## Ti-V-Ru compound TiV2Ru in F-43m, (110) surface plane, 4.2 Å film
DFT (LDA) results
density of states within about 0.2 eV of the Fermi level: 1.312 states/eV per atom